{"formula": "diamond-cubic germanium", "sg": "Fd3̄m", "case": "single vacancy adjacent to interstitial H, at the measured lattice, charge -2, spin 1/2, about Cs symmetry, nucleus: Ge with 4 Ge at 2.45 to 2.46 Å, 4.31 Å from the atom with the most spin, mean of 2 alike", "xc": "r2SCAN on HSE06 geometries", "remark": "probably depends on the cell's size; sensitive to the k-mesh; the isotropic part lacks core polarization", "isotropic ⁷³Ge hyperfine constant [MHz]": -4.30, "b(⁷³Ge) (hyperfine tensor with A∥ = a + 2b) [MHz]": -1.06}